Calculated properties

According to DFT-PBEsol, a neutral iodine vacancy in ordered Cs0.5Rb0.5I (space group P4/mmm) (32-atom supercell) (remark: doubtful: the moment doesn't fit the electron count, so bands are partly filled on this k-mesh) has a net spin moment of the cell of 0.756 μB and a largest spin moment on one atom of 0.006 μB.

According to DFT (LDA), Sr substituting for Ba in BaPtP (space group P213) (1 in 8) has a density of states within about 0.4 eV of the Fermi level of 0.399 states/eV per atom.